Task: estimate the DD-PBE0 on HSE06 geometries result for the Ta_Hf-N_O associate in HfO₄Zr (No. 7) (polar orthorhombic phase, Hf and Zr in alternate (001) planes, charge +1, spin 1/2, on the O site with 2 Hf and 1 Zr at a mean 2.11 Å, about C1 symmetry, nucleus: O with 2 Zr at 2.03 to 2.15 Å and 1 Hf at 2.14 Å, 2.86 Å from the atom with the most spin) (remark: this charge is never the stable one).
Answer: isotropic hyperfine parameter a for ¹⁷O -6.80 MHz, ¹⁷O dipolar hyperfine coupling T (A∥ = a_iso + 2T) -3.36 MHz, oxygen-17 quadrupole coupling constant (QCC) 1.81 MHz and atomic spin population (Voronoi partitioning) 0.018 electrons

Task: estimate the r2SCAN on HSE06 geometries result for N on O's site next to interstitial H in θ-Al2O3 (C2/m) (charge +1, spin 1/2, on the O site with 3 Al at a mean 1.79 Å, about C1 symmetry, nucleus: O with 3 Al at 1.75 to 1.88 Å, 2.84 Å from the atom with the most spin) (remark: this charge is never the stable one; in a test radical the isotropic part was over 25% off the all-electron value).
Answer: isotropic hyperfine parameter a for ¹⁷O -2.68 MHz and ¹⁷O dipolar hyperfine coupling T (A∥ = a_iso + 2T) -2.73 MHz

Task: estimate the DD-PBE0 on HSE06 geometries result for the Mg_Ti-Mg_Ti associate in rutile (O₂Ti) (charge -1, spin 1/2, about C1 symmetry, nucleus: O with 3 Ti at 1.90 to 2.01 Å, 2.53 Å from the atom with the most spin) (remark: this charge is never the stable one).
Answer: isotropic hyperfine parameter a for ¹⁷O -2.98 MHz, ¹⁷O dipolar hyperfine coupling T (A∥ = a_iso + 2T) -2.60 MHz and atomic spin population (Voronoi partitioning) 0.013 electrons

Q: What does HSE06 give for the Zr_Hf-In_Hf associate in monoclinic HfO₂ (No. 14) (charge 0, spin 1/2, about C1 symmetry, nucleus: O with 3 Hf at 2.09 to 2.15 Å and 1 O at 2.33 Å, 2.33 Å from the atom with the most spin)?
A: The isotropic hyperfine parameter a for ¹⁷O is -46.3 MHz, the ¹⁷O dipolar hyperfine coupling T (A∥ = a_iso + 2T) is -48.7 MHz, the oxygen-17 quadrupole coupling constant (QCC) is -4.52 MHz, the EFG asymmetry parameter η is 0.31, the atomic spin population (Voronoi partitioning) is 0.296 electrons and the s-projected spin magnetization within the atom's PAW sphere is 0.008 electrons.

Q: What does PBEsol on HSE06 geometries give for the Oᵢ-Si_Zr associate in monoclinic O₂Zr (No. 14) (charge -1, spin 1/2, about C1 symmetry, nucleus: O with 1 Si at 1.63 Å and 1 Zr at 2.26 Å, part of the defect and with the most spin) (remark: this charge is never the stable one)?
A: The isotropic hyperfine parameter a for ¹⁷O is -65.3 MHz, the ¹⁷O dipolar hyperfine coupling T (A∥ = a_iso + 2T) is -71.7 MHz, the oxygen-17 quadrupole coupling constant (QCC) is -5.59 MHz and the atomic spin population (Voronoi partitioning) is 0.438 electrons.

Q: What does r2SCAN on HSE06 geometries give for the Zr_Si-As_Si associate in α-quartz O₂Si (charge 0, spin 1/2, about C1 symmetry, nucleus: O with 1 Si at 1.63 Å and 1 As at 1.75 Å, 1.75 Å from the atom with the most spin) (remark: this charge is never the stable one; in a test radical the isotropic part was over 25% off the all-electron value)?
A: The isotropic hyperfine parameter a for ¹⁷O is -42.3 MHz and the ¹⁷O dipolar hyperfine coupling T (A∥ = a_iso + 2T) is -9.90 MHz.

Task: estimate the r2SCAN on HSE06 geometries result for the V_O-Si_Ge associate in rutile GeO₂ (charge +1, spin 1/2, about C2v symmetry, nucleus: O with 3 Ge at 1.88 to 1.90 Å, 1.9 Å from the atom with the most spin, mean of 4 alike) (remark: this charge is never the stable one; in a test radical the isotropic part was over 25% off the all-electron value).
Answer: isotropic hyperfine parameter a for ¹⁷O -48.4 MHz and ¹⁷O dipolar hyperfine coupling T (A∥ = a_iso + 2T) -5.47 MHz

Task: estimate the r2SCAN on HSE06 geometries result for the Oᵢ-Oᵢ associate in C-type O₃Y₂ (charge -1, spin 1/2, about C1 symmetry, nucleus: O with 1 O at 2.22 Å and 4 Y at 2.26 to 2.36 Å, 2.22 Å from the atom with the most spin) (remark: this charge is never the stable one; in a test radical the isotropic part was over 25% off the all-electron value).
Answer: isotropic hyperfine parameter a for ¹⁷O -84.2 MHz and ¹⁷O dipolar hyperfine coupling T (A∥ = a_iso + 2T) -59.4 MHz

Q: What does DD-PBE0 on HSE06 geometries give for Li_Ga in beta-Ga₂O₃ (charge -1, spin 1/2, on the Ga site with 4 O at a mean 1.84 Å, about Cs symmetry, nucleus: O with 2 Ga at 2.01 Å and 1 Li at 2.03 Å, with the most spin)?
A: The isotropic hyperfine parameter a for ¹⁷O is -48.8 MHz, the ¹⁷O dipolar hyperfine coupling T (A∥ = a_iso + 2T) is -135 MHz, the oxygen-17 quadrupole coupling constant (QCC) is -14.8 MHz and the atomic spin population (Voronoi partitioning) is 0.922 electrons.

Q: What does r2SCAN on HSE06 geometries give for Cu_Hf in hafnon (HfO₄Si) (charge -2, spin 1/2, about C2v symmetry, nucleus: O with 1 Si at 1.63 Å and 2 Hf at 2.11 to 2.30 Å, 4.49 Å from the atom with the most spin, mean of 2 alike) (remark: in a test radical the isotropic part was over 25% off the all-electron value)?
A: The isotropic hyperfine parameter a for ¹⁷O is -3.12 MHz and the ¹⁷O dipolar hyperfine coupling T (A∥ = a_iso + 2T) is -1.21 MHz.